Computed values

Sn on S's site in 3R-MoS2 (space group R3m) (on the 3a site with 3 Mo neighbours at a mean 2.40 Å) was studied in DD-RSH-CAM, where its transition level above valence band (0/-1) equals 0.55 eV, its transition level below conduction band (0/-1) equals 0.83 eV, its transition level above valence band (-1/-2) equals 0.84 eV and its transition level below conduction band (-1/-2) equals 0.54 eV.

Within HSE06 on r²SCAN geometries, lanthanum interstitial in amorphous LaAlO3 (mean over cells' lowest sites) (remark: not checked against measurements; a learned potential made the glass; charge or spin leaves the guest in some cells) is found to have a transition level above valence band (+3/+2) of 3.95 eV.

Within HSE06, the Rh interstitial (Rh_{i}) in alpha-aluminum(III) oxide (space group R-3c, No. 167) (net spin 0 μB at charge +3 and 1 μB at charge +2, in a metastable form at charge +3) is found to have a transition level above valence band (+3/+2) of 3.25 eV and a transition level below conduction band (+3/+2) of 4.87 eV.

Within DD-RSH-CAM, Se on O's site in rutile TiO2 (space group P42/mnm) (remark: an unsure finite-size correction) is found to have a transition level above valence band (+6/+4) of 2.61 eV and a transition level below conduction band (+6/+4) of 1.46 eV.

O on the C site (O_{C}) in tetraboron carbide (space group Cm, No. 8) (on the 2a site with 4 B neighbours at a mean 1.56 Å) was studied in HSE06 (remark: the host's gap may be too narrow), where its transition level above valence band (+2/0) equals 0.40 eV and its transition level below conduction band (+2/0) equals 3.39 eV.

The H-C pair (H_{i}–C_{Si}) in β-trisilicon tetranitride (space group P6_3/m, No. 176) (net spin 1 μB at charge -2 and 0 μB at charge -3, in a metastable form at charge -2) was studied in HSE06 (remark: one charge is never the lowest (negative U)), where its transition level above valence band (-2/-3) equals 3.77 eV and its transition level below conduction band (-2/-3) equals 2.00 eV.

Within r²SCAN with HSE06 band edges, the F interstitial (F_{i}) in ordered Hf0.5Zr0.5O2 (space group P2_1, No. 4) (an ordered alloy) (remark: a lower state may be missing; the guest may have taken a host atom's site; the host's gap may be too narrow; the carriers probably lie mostly on the host's atoms) is found to have a transition level above valence band (+1/-1) of 1.75 eV and a transition level below conduction band (+1/-1) of 3.96 eV.

Within DD-r²SCAN, the vacancy-Ge pair (V_{O}–Ge_{La}) in hexagonal lanthanum sesquioxide (in its lowest form at each charge) (remark: its two charges lie on unlike sites or axes; not checked against measurements) is found to have a transition level above valence band (+3/+1) of 3.30 eV, a pressure coefficient of the transition level's height above the valence band (+3/+1) of -8 meV/GPa and a pressure coefficient of the transition level's depth below the conduction band (+3/+1) of 11 meV/GPa.

Within HSE06, Sn vacancy (V_Sn) in an unsupported 1T-SnS2 monolayer (remark: the same atoms are lower as another defect; such values missed their lab check) is found to have a transition level above valence band (+2/0) of 0.68 eV, a transition level below conduction band (+2/0) of 1.84 eV and a transition level relative to the vacuum level (+2/0) of -6.76 eV.

Ti on the Ga site (Ti_{Ga}) in IGZO (space group R3m, No. 160) was studied in DD-RSH-CAM (remark: less sure for a partly filled d or f shell; the host's gap may be too wide; this method missed its lab check), where its transition level above valence band (+1/0) equals 4.34 eV and its transition level below conduction band (+1/0) equals 0.12 eV.

Mn on the Zn site (Mn_{Zn}) in zincite (zinc monoxide) (in its lowest form at each charge) was studied in r²SCAN (remark: one charge would lose its carrier to a band; not checked against measurements), where its transition level above valence band (+2/+1) equals -0.18 eV, its pressure coefficient of the transition level's height above the valence band (+2/+1) equals -21 meV/GPa and its pressure coefficient of the transition level's depth below the conduction band (+2/+1) equals 31 meV/GPa.

Within DD-r²SCAN, the H-Ag pair (H_{i}–Ag_{Si}) in diamond cubic elemental silicon (net spin 2 μB at charge 0 and 1 μB at charge -1) (remark: the spin is unsure) is found to have a transition level above valence band (0/-1) of 0.75 eV and a transition level below conduction band (0/-1) of 0.40 eV.

Within HSE06, Cu on Ga's site in wurtzite GaN (space group P63mc) (remark: less sure for a partly filled d or f shell; the host's gap may be too narrow; this method missed its lab check) is found to have a transition level above valence band (+1/0) of 0.34 eV, a transition level below conduction band (+1/0) of 2.88 eV, a transition level above valence band (0/-1) of 1.04 eV, a transition level below conduction band (0/-1) of 2.18 eV, a transition level above valence band (-1/-2) of 2.84 eV and a transition level below conduction band (-1/-2) of 0.37 eV.

Within DD-r²SCAN, Ta on Hf's site in HfO2 (space group Pca21) (net spin 2 μB at charge -1 and 1 μB at charge -2) (remark: one charge is never the lowest (negative U)) is found to have a transition level above valence band (-1/-2) of 5.97 eV and a transition level below conduction band (-1/-2) of 0.90 eV.

Within DD-RSH-CAM, Li on Si's site in 3C-SiC (space group F-43m) is found to have a transition level above valence band (+1/0) of 0.52 eV, a transition level below conduction band (+1/0) of 1.93 eV, a transition level above valence band (0/-1) of 1.41 eV, a transition level below conduction band (0/-1) of 1.03 eV, a transition level above valence band (-1/-2) of 1.87 eV and a transition level below conduction band (-1/-2) of 0.57 eV.

Within r²SCAN, Os on the Al site (Os_{Al}) in wurtzite aluminium nitride (in its lowest form at each charge) (remark: not checked against measurements) is found to have a transition level above valence band (+1/0) of 2.70 eV, a pressure coefficient of the transition level's height above the valence band (+1/0) of 4 meV/GPa and a pressure coefficient of the transition level's depth below the conduction band (+1/0) of 38 meV/GPa.

Within rev-vdW-DF2, interstitial tungsten within the layer of free-standing single-layer 2H-WTe2 (remark: such values missed their lab check) is found to have a transition level above valence band (+1/0) of 0.09 eV, a transition level below conduction band (+1/0) of 1.00 eV, a transition level relative to the vacuum level (+1/0) of -4.80 eV, a transition level above valence band (0/-1) of 1.18 eV, a transition level below conduction band (0/-1) of -0.09 eV and a transition level relative to the vacuum level (0/-1) of -3.71 eV.

Within r²SCAN+rVV10, Mo-site Si in free-standing MoSi2N4 single layer (remark: such values missed their lab check) is found to have a transition level above valence band (+1/0) of -0.06 eV, a transition level below conduction band (+1/0) of 1.96 eV, a transition level relative to the vacuum level (+1/0) of -5.53 eV, a transition level above valence band (0/-1) of 0.72 eV, a transition level below conduction band (0/-1) of 1.18 eV and a transition level relative to the vacuum level (0/-1) of -4.75 eV.

Within r²SCAN+rVV10 with spin–orbit coupling, Ga-site Bi in free-standing GaS single layer (remark: such values missed their lab check) is found to have a transition level above valence band (0/-1) of 2.38 eV, a transition level below conduction band (0/-1) of 0.42 eV, a transition level relative to the vacuum level (0/-1) of -4.11 eV, a transition level above valence band (-1/-2) of 3.18 eV, a transition level below conduction band (-1/-2) of -0.38 eV and a transition level relative to the vacuum level (-1/-2) of -3.31 eV.

Within DD-RSH-CAM, the Zn interstitial (Zn_{i}) in monoclinic diarsenic triselenide (remark: a lower state may be missing; this method missed its lab check) is found to have a transition level above valence band (+2/0) of 1.37 eV and a transition level below conduction band (+2/0) of 0.82 eV.

oxygen interstitial (O_i) in amorphous In-Zn oxide with In:Zn = 2:1 (at a site where it rests at charge 0 as a peroxide ion, with O bonded to In at 2.17 Å, In at 2.18 Å, and O bonded to In at 2.14 Å, In at 2.26 Å) was studied in HSE06 (remark: a learned potential made the glass; not checked against measurements, and a related check on crystals missed; one site in one model), where its transition level above valence band (0/-2) equals 1.39 eV.

Ti_ad on free-standing puckered single-layer GeS was studied in r²SCAN+rVV10 (remark: the same atoms are lower as another defect; such values missed their lab check), where its transition level above valence band (+2/+1) equals -0.26 eV, its transition level below conduction band (+2/+1) equals 2.24 eV, its transition level relative to the vacuum level (+2/+1) equals -5.60 eV, its transition level above valence band (+1/0) equals 0.68 eV, its transition level below conduction band (+1/0) equals 1.30 eV and its transition level relative to the vacuum level (+1/0) equals -4.66 eV.

Within r²SCAN+rVV10 on r²SCAN geometries, an extra Cu atom in amorphous La2Hf2O7 (mean over cells' lowest sites) (remark: not checked against measurements; a learned potential made the glass) is found to have a transition level above valence band (+2/+1) of 1.12 eV and a transition level above valence band (+1/-1) of 3.03 eV.

N on O's site in amorphous Ga2O3 (at an O site originally bonded to Ga at 1.83 Å, Ga at 1.91 Å, Ga at 1.92 Å) was studied in r²SCAN (remark: a learned potential made the glass; not checked against measurements, and a related check on crystals missed; one site in one model), where its transition level above valence band (+1/-1) equals 0.78 eV.

The Ta interstitial (Ta_{i}) in tetragonal lead(II) titanate was studied in G0W0 from r²SCAN + r²SCAN relaxation energies (remark: a lower state may be missing; spin-orbit coupling matters here, and is left out; less sure for a partly filled d or f shell; an unsure finite-size correction; the host's gap is unsure; the guest may have taken a host atom's site; not converged with the cell's size; not checked against measurements), where its transition level above valence band (+5/+4) equals 2.36 eV.

Within HSE06, the vacancy-F pair (V_{N}–F_{O}) in sinoite (disilicon dinitride oxide) (in its lowest form at each charge) (remark: not checked against measurements) is found to have a transition level above valence band (-1/-2) of 4.88 eV, a pressure coefficient of the transition level's height above the valence band (-1/-2) of 26 meV/GPa and a pressure coefficient of the transition level's depth below the conduction band (-1/-2) of 32 meV/GPa.

Pt atom occupying the N lattice site of a freestanding h-BN single layer was studied in HSE06 (remark: such values missed their lab check), where its transition level above valence band (+1/0) equals 2.07 eV, its transition level relative to the vacuum level (+1/0) equals -4.50 eV, its transition level above valence band (0/-1) equals 5.03 eV and its transition level relative to the vacuum level (0/-1) equals -1.54 eV.

Ga on the Y site (Ga_{Y}) in cubic yttrium sesquioxide (on the 8a site with 6 O neighbours at a mean 2.28 Å) was studied in r²SCAN with HSE06 band edges (remark: the host's gap may be too narrow; the carriers probably lie mostly on the host's atoms), where its transition level above valence band (0/-2) equals 4.69 eV and its transition level below conduction band (0/-2) equals 0.97 eV.

Within r²SCAN+rVV10 with spin–orbit coupling, free-standing 2H-WS2 monolayer containing Cr_W beside V_S (remark: such values missed their lab check) is found to have a transition level above valence band (+1/0) of -0.43 eV, a transition level below conduction band (+1/0) of 2.14 eV, a transition level relative to the vacuum level (+1/0) of -6.15 eV, a transition level above valence band (0/-1) of 0.80 eV, a transition level below conduction band (0/-1) of 0.91 eV and a transition level relative to the vacuum level (0/-1) of -4.92 eV.

Within DD-RSH-CAM, Ti on the Al site (Ti_{Al}) in ordered Sc0.125Al0.875N (space group Cm, No. 8) (an ordered alloy, on the 2a site with 4 N neighbours at a mean 1.91 Å) (remark: less sure for a partly filled d or f shell; this method missed its lab check) is found to have a transition level above valence band (+1/0) of 3.78 eV, a transition level below conduction band (+1/0) of 2.24 eV, a transition level above valence band (0/-1) of 5.34 eV and a transition level below conduction band (0/-1) of 0.67 eV.

Within DD-RSH-CAM + a hydrogenic model with r²SCAN's band mass, La on the Zn site (La_{Zn}) in dizinc stannate (space group P4_122, No. 91) (on the 4c site with 4 O neighbours at a mean 1.99 Å) (remark: less sure for a partly filled d or f shell; the host's gap may be too wide; this method missed its lab check) is found to have a transition level above valence band (+1/0) of 4.75 eV and a transition level below conduction band (+1/0) of 0.03 eV.

copper interstitial in amorphous Ge2As3Se5 (mean over cells' lowest sites) was studied in r²SCAN+rVV10 on r²SCAN geometries (remark: not checked against measurements; a learned potential made the glass; the guest binds to a flaw of the glass in some cells; charge or spin leaves the guest in some cells; inside a band), where its transition level above valence band (+2/+1) equals -0.27 eV.